Calculated properties

| Formula | Space group | System | Theory | Remark | Result |
|---|---|---|---|---|---|
| monoclinic Ta3NbSeS11 | Pm, monoclinic | - | rev-vdW-DF2 | - | reflectance at 589 nm 43.86 %; refractive index at 589 nm 4.385; extinction coefficient at 589 nm 1.498; refractive index at 193 nm 1.714; extinction coefficient at 193 nm 2.257 |
| tetragonal Sr2MnTeO6 | I4/m, tetragonal | - | r2SCAN+rVV10 | not the ground state | largest spin moment on one atom 4.291 μB |
| Sc3SiN | - | (100)-oriented film, ~9 Å thick, indexed on the ordered crystal's axes, outermost Sc replaced by Ga | HSE03+SOC | - | density of states within about 0.2 eV of the Fermi level 0.440 states/eV per atom |
| tetragonal CrHfCN | P4/mmm, tetragonal | Ti-for-Hf substitution, sublattice concentration 1/8 | MACE-MPA-0 (machine-learned potential) | - | substitution energy 0.10 eV |